r2SCAN+SOC predicts that the (10$\bar{1}$0) face of strontium calcium fluoride (SrCaF$_{2}$) in No. 166 (11.8 Å thick film) has a calculated band gap of 0.00 eV.

DFT-HSE06 predicts that Sc4Te3Se3 in C2 has a calculated band gap of 1.36 eV.

DFT-r2SCAN predicts that the (0001) face of cadmium lead oxide (CdPbO$_{3}$) in No. 148 (10.0 Å thick film) has a calculated band gap of 0.98 eV.

DFT-HSE06 predicts that the (100) face of Ir-Pt compound IrPt in No. 129 (6.8 Å thick film) has a calculated band gap of 0.00 eV.

DFT-PBEsol predicts that potassium sodium gold arsenide (KNa$_{2}$Au$_{3}$As$_{2}$) in No. 166 has a calculated band gap of 0.00 eV.

DFT-HSE06 predicts that the (0001) face of palladium gold antimonide (Pd$_{3}$AuSb$_{8}$) in No. 148 (3.8 Å thick film) has a calculated band gap of 0.00 eV.

DFT-HSE06 gives a thin film exposing the (110) face of Ti-Ni-Cu-Al compound TiNiCuAl (t ≈ 8 Å, outermost Al atoms replaced with Pt) a calculated band gap of 0.00 eV.

DFT-HSE06 gives the (110) face of Ti-Ir-Zn compound TiIrZn$_{2}$ in No. 216 (6.5 Å thick film) a calculated band gap of 0.00 eV.

GAM gives the (001) RbAu$_{2}$AsS$_{4}$ surface in No. 23 (8.6 Å thick film) a calculated band gap of 2.08 eV.

DFT-PBEsol predicts that the (11$\bar{2}$0) face of titanium nickel gallium nitride (Ti$_{4}$NiGaN$_{2}$) in No. 187 (7.4 Å thick film) has a calculated band gap of 0.00 eV.

DFT-HSE06 gives the (10$\bar{1}$0) face of gold chromium telluride (AuCrTe$_{2}$) in No. 166 (6.8 Å thick film) a calculated band gap of 0.00 eV.

MS1 gives the (100) surface of Zr2AuGe2 in P4/mbm (10.2 Å film) a calculated band gap of 0.00 eV.

DFT-HSE06 predicts that a thin film exposing the (110) face of Y-Sc-Ir-Zn compound YScIrZn (t ≈ 10 Å, outermost Sc atoms replaced with Lu) has a calculated band gap of 0.00 eV.

DFT-PBEsol gives the (001) face of vanadium phosphide (VP$_{4}$) in No. 15 (5.4 Å thick film) a calculated band gap of 0.00 eV.

HSEsol predicts that the (110) face of Ti-Ga-Sn compound Ti$_{4}$Ga$_{5}$Sn in No. 83 (17.9 Å thick film) has a calculated band gap of 0.00 eV.

DFT-HSE06 gives strontium hafnium oxide (Sr$_{4}$Hf$_{4}$O$_{11}$) in No. 25 a calculated band gap of 1.12 eV.

DFT-HSE06 predicts that the (100) Pb$_{2}$OF$_{2}$ surface in No. 137 (12.3 Å thick film) has a calculated band gap of 4.32 eV.

HSE03 gives a thin film exposing the (010) face of tantalum niobium phosphide (Ta$_{2}$NbP) (about 14 Å thick, orientation given in the ordered crystal's axes, with molybdenum in place of the outermost niobium) a calculated band gap of 0.00 eV.

DFT-HSE06 predicts that SrLaAgSe3 in P21/m has a calculated band gap of 1.95 eV.

sX-LDA gives the (11$\bar{2}$0) CdCN$_{2}$ surface in No. 166 (15.9 Å thick film) a calculated band gap of 2.87 eV.

SCAN+rVV10 predicts that the (110) face of Ca-Ir-Ga-Sn compound CaIrGaSn in No. 36 (11.8 Å thick film) has a calculated band gap of 0.00 eV.

DFT-HSE06 predicts that the (010) surface of Au2Ag3 in Fdd2 (10.5 Å film) has a calculated band gap of 0.00 eV.

WC gives Fe$_{5}$Si$_{2}$Ge in No. 139 a calculated band gap of 0.00 eV.

sX-LDA gives the (11$\bar{2}$0) face of beryllium zinc selenide (Be$_{2}$Zn$_{3}$Se$_{5}$) in No. 160 (7.7 Å thick film) a calculated band gap of 3.13 eV.